Compound  Space group  System  Method  Result
FeCoAl2  No. 139  -  DFT-PBEsol  DOS within ~0.4 eV of E_F 1.022 states/eV per atom; total energy minus that of the P4/mmm configuration in which 33% of pairs are unlike -1.101 meV/atom
Mg2RuH6  No. 225  under 6 GPa pressure  WC  m_e* 0.70 m_0